| crystal | space group | case | theory | remark | result |
|---|---|---|---|---|---|
| RuSi | Pm-3m, no. 221 | constant hydrostatic P = 4 GPa, tension ∥ [111], other σij relaxed, σ and ε referenced to the state under P alone | r²SCAN | past the first instability in r2SCAN | strain enthalpy (at 10% tensile strain) 75.1 meV/atom; strain enthalpy (at 12.5% tensile strain) 110.1 meV/atom; strain enthalpy (at 15% tensile strain) 147.9 meV/atom; strain enthalpy (at 17.5% tensile strain) 187.1 meV/atom; strain enthalpy (at 20% tensile strain) 226.8 meV/atom; strain enthalpy (at 22.5% tensile strain) 266.6 meV/atom |
| Al3Sc | Pm-3m, no. 221 | L12 structure, tension along [111] at a constant pressure of 4 GPa, other stresses relaxed, stress and strain taken relative to the hydrostatic state | r²SCAN | past the first instability in r2SCAN | strain enthalpy (at 32.5% tensile strain) 525.7 meV/atom |
| GaSb | F-43m | under a constant hydrostatic tension of 2 GPa, in shear on (111) along [11-2], other stresses relaxed, stress and strain counted from the hydrostatic state | r²SCAN | - | strain enthalpy (at 1.4% shear strain) 0.5 meV/atom; strain enthalpy (at 3.5% shear strain) 3.1 meV/atom; strain enthalpy (at 7% shear strain) 11.9 meV/atom; strain enthalpy (at 10.5% shear strain) 25.9 meV/atom; strain enthalpy (at 14% shear strain) 44.3 meV/atom; strain enthalpy (at 17.5% shear strain) 66.4 meV/atom |